Computed values

HfAu (P4/nmm) was studied in PBEsol+SOC, where its ρ_a(300 K) equals 15 μΩ cm and its c-axis resistivity at 300 K equals 28 μΩ cm.
ramsdellite TiO2 (Pnma) (at 300 K) was studied in DFT (r2SCAN), where its phonon thermal conductivity (κ_ph) equals 6.8 W m-1 K-1, its κ_lat without phonon-isotope scattering equals 6.8 W m-1 K-1, its phonon thermal conductivity κ_ph in grains of size 100 nm equals 4.9 W m-1 K-1, its thermal diffusivity α (lattice only) equals 2.5 mm²/s, its heat capacity at constant volume (C_v) equals 2.68 MJ/(m³ K) and its anharmonic phonon line width in % of frequency (heat-capacity-weighted average) equals 4.5. As measured, TiO2 (rutile, P42/mnm) has a thermal conductivity of 6.69 W/(m K).
Ba2MnO3 (C2/c) (T = 300 K) was studied in r2SCAN+U, where its cubic anharmonicity of the forces at classical thermal amplitudes as a percentage of the harmonic term equals 20, its % of heat-carrying phonon scattering from 4ph processes equals 7 and its percentage of lattice thermal conductivity from wave-like tunnelling equals 19.
ZnMnIn4S8 (Cm) was studied in r2SCAN+rVV10 and PBEsol+U, where its wavenumber ν̃ of the most intense IR line equals 217 cm-1, its intensity of the strongest infrared line equals 577 km/mol, its total infrared intensity equals 4283 km/mol and its frequency of the highest polar LO mode equals 392 cm-1.
Within PBEsol+SOC, PtAg7 (Fm-3m) is found to have a ħω_ph at 50% of cumulative ρ(77 K) of 12 meV.
Within r2SCAN and HSE06, K2TcF6 (P-3m1) is found to have a high-frequency relative permittivity of 2.21, a phonon contribution to the static permittivity of 4.44, an index of refraction (n) of 1.49, an optical birefringence of 0.023, a sub-bandgap reflectance of 0.038 and a high-frequency polarizability α_∞ of 9.15 Å³ per formula unit.
Cd2SnSiAs4 (I-4) (at 300 K) was studied in r2SCAN+rVV10, where its frequency ω at which the normalized cumulative κ_L of 100 nm grains reaches 50% equals 46 cm-1 and its frequency ω at which the normalized cumulative κ_L of 100 nm grains reaches 90% equals 107 cm-1.
Within DFT (r2SCAN), BaBe(PO4)F (Cc) is found to have a nearest-neighbour bond length d(P–O) of 1.52 Å, a nearest-neighbour bond length d(Be–F) of 1.56 Å and a nearest-neighbour bond length d(Ba–O) of 2.76 Å.
MgS (R3m) (T = 600 K) was studied in DFT (r2SCAN), where its cubic anharmonicity of the forces at classical thermal amplitudes as a percentage of the harmonic term equals 29, its % of heat-carrying phonon scattering from 4ph processes equals 23 and its percentage of lattice thermal conductivity from wave-like tunnelling equals 3.
Within r2SCAN+SOC, electron carriers in HfS2 (Fd-3m) (remark: The undoped crystal's own electrons and holes change the coefficient by 10 μV/K or more up to 10¹⁸ per cm³ at 900 K, and the second set's often at heavier doping and lower temperature too. Those values hang on the gap, and on giving electrons and holes the same relaxation time. r2SCAN usually makes a gap too narrow. HSE06 gives these bands a gap of 1.37 eV) is found to have a maximum S²σ/τ at 300 K of 4.7 ×10¹⁰ W/(m K² s), a maximum S²σ/τ at 600 K of 13 ×10¹⁰ W/(m K² s) and a maximum S²σ/τ at 900 K of 25 ×10¹⁰ W/(m K² s).
Within r2SCAN+rVV10 and r2SCAN, BaCaMgP2 (Cmc21) is found to have a single-crystal elastic constant C44 of 28.1 GPa, a single-crystal elastic constant C55 of 36.5 GPa and a single-crystal elastic constant C66 of 45.6 GPa.
Within PBEsol+SOC, PdPtAuIn (Pmmm) is found to have a plasma energy ħω_p along a of 4.2 eV, a plasma energy ħω_p in the b direction of 3.4 eV and a ħω_p,c of 3.0 eV.